At the DFT (LDA) level, magnetite (Fe3O4) (Fd-3m) (+2.4% biaxial strain in the (001) plane) (remark: not the ground state) shows a magnetization M of 1.90 μB per atom. Measurements on unstrained Fe3O4 (magnetite, Fd-3m) find a saturation moment per atom of 0.57 μB (approximate value).

At the SCAN level, Ge3S2Se4 (P-3m1) shows an electronic DOS in a window of about ±0.2 eV centered on the Fermi energy of 0.146 states/eV per atom.

At the DFT-PBE level, defect chalcopyrite zinc indium telluride (-1.6% equibiaxial strain in (001)) shows an a of 6.149 Å, a unit-cell edge length c of 12.80 Å, a density of 5.525 g/cm3, a mean nearest-neighbor separation of 2.733 Å, a distance from tellurium to the closest atom in its first coordination shell of 2.688 Å and a d_max from Te to its first coordination shell of 2.850 Å. Measurements on unstrained ZnIn2Te4 (defect chalcopyrite, I-4) find a = 6.122, c = 12.24 Å (298 K) and a density of 5.83 g/cm³.

According to DFT-r2SCAN, In2GaAl2Sb5 (#8) has a volume per atom of 31.5 A^3/atom.